- tetragonal BaCaMg2Ni (space group P4/mmm, tetragonal): r²SCAN principal component of the electric field gradient at the barium site -2.46 ×10²¹ V/m², Ba-site field-gradient asymmetry parameter 0.00, absolute value of eQV_zz/h at the barium nucleus 14.0 MHz, max. NQR freq. (Ba) 7.02 MHz
- CdO (space group P63mc), holes: HSE06 with spin–orbit coupling Seebeck coefficient α for a doping density of 1e+18/cm³ at 300 K 629 μV K⁻¹, Seebeck coefficient α for a doping density of 1e+19/cm³ at 300 K 432 μV K⁻¹, Seebeck coefficient α for a doping density of 1e+20/cm³ at 300 K 244 μV K⁻¹, Seebeck coefficient α for a doping density of 1e+21/cm³ at 300 K 93 μV K⁻¹
- BaCaRh2N2 (space group P-4m2): r²SCAN width of the hyperbolic frequency range 0.60 eV
- monoclinic Ca4Nb2O9 (space group P21/c, monoclinic), calcium on the niobium site (Ca_Nb), Wyckoff 4e, fractional coordinates (0.33, 0.51, 0.16), defect formation energy minimized over allowed chemical potentials: r2SCAN with HSE06 band edges formation energy at the VBM for charge state +3 -0.36 eV, formation energy at the VBM for charge state +2 1.05 eV, formation energy at the VBM for charge state 0 4.24 eV, formation energy at the VBM for charge state -1 5.63 eV, formation energy at the VBM for charge state -2 7.95 eV, formation energy at the VBM for charge state -3 9.96 eV
- orthorhombic CaMg4Au (space group Pmma, orthorhombic), 197Au Mössbauer spectrum: r²SCAN Au quadrupole splitting -0.56 mm/s, principal component of the electric field gradient at the gold site -5.01 ×10²¹ V/m², Au-site field-gradient asymmetry parameter 0.60
- hexagonal Ta2MnAl3 (space group P63/mmc, hexagonal): r2SCAN with spin–orbit coupling μ_orb of Ta (spins ∥ c) 0.000 Bohr magnetons, μ_orb of Mn (spins ∥ c) 0.044 Bohr magnetons, Ta orbital moment for magnetization along the a axis 0.009 Bohr magnetons, Mn orbital moment for magnetization along the a axis 0.072 Bohr magnetons
- monoclinic magnesium hydrogen selenite (Mg(HSeO3)2) (space group P21/c, monoclinic), holes: r2SCAN with spin–orbit coupling (remark: The holes are so heavy that they may hop rather than move in bands, which the calculation assumes) Seebeck coefficient α for a doping density of 1e+18/cm³ at 900 K 836 μV K⁻¹, Seebeck coefficient α for a doping density of 1e+19/cm³ at 900 K 637 μV K⁻¹, Seebeck coefficient α for a doping density of 1e+20/cm³ at 900 K 438 μV K⁻¹, Seebeck coefficient α for a doping density of 1e+21/cm³ at 900 K 238 μV K⁻¹
- trigonal FePdIrO6 (space group P-31c, trigonal): r2SCAN+U principal component of the electric field gradient at the iridium site 11.5 ×10²¹ V/m², Ir-site field-gradient asymmetry parameter 0.00, absolute value of eQV_zz/h at the iridium nucleus 226 MHz, max. NQR freq. (Ir) 113 MHz